Simulation summary

Crystal; Case; Functional; Remark; Initial-state Bader charge of O (no core hole) [e]; Q_Bader of O (final state, incl. core-hole charge) [e]
hydroxylated anatase TiO2(001), with 4.7 terminal OH per nm²; "surface O atom (bonded to Ti, and to Ti of the adsorbate; 0.4 Å above the adsorbate-free surface's top heavy atom) beside the adsorbed product of the step O-TiBr3* + H2O → O-TiBr2(OH)* + HBr (earlier: TiBr4 binds at O-H and loses Br as HBr), coverage 0.78 per nm²"; r2SCAN on r2SCAN+rVV10 geometries; "the real surface's full reconstruction is left out; the product may have lower forms"; -1.05; -0.69